Ba3FeSn2O9 (P-3m1), at 5 GPa by sX-LDA -> highest spin magnetic moment among all atomic sites 4.436 μ_B